First-principles data

GFN1-xTB (tight binding) predicts that In₅AlP₄As₂ in P3m1 (+0.8% (0001) biaxial strain) (remark: without LO-TO splitting) has a top zone-centre optical mode of 405 cm^-1.

PET-OMat-S (machine-learned potential) gives ordered Sc₀.₂In₀.₆Ga₀.₂N in R3m (remark: without LO-TO splitting) a top zone-centre optical mode of 637 cm^-1.

HSE06 gives Ag2InGaSe4 in I-4 (remark: without LO-TO splitting) a top zone-centre optical mode of 237 cm^-1.

HSEsol predicts that YCuAl₅ in P4/mmm (remark: without LO-TO splitting) has a top zone-centre optical mode of 356 cm^-1.

rVV10 predicts that Pb2CdI6 in P-31m (-2.25% biaxial strain in the (0001) plane) (remark: without LO-TO splitting) has a top zone-centre optical mode of 120 cm^-1.

PET-OMat-S (machine-learned potential) gives MoMn₂Al in Fm-3m (remark: without LO-TO splitting) a top zone-centre optical mode of 349 cm^-1.

rigid-ion Morse (force field) predicts that Li₂BaSnO₄ in I-42m (remark: without LO-TO splitting) has a top zone-centre optical mode of 688 cm^-1.

PBEsol gives SrMg2Cu2 in I4/mmm (remark: without LO-TO splitting) a top zone-centre optical mode of 267 cm^-1.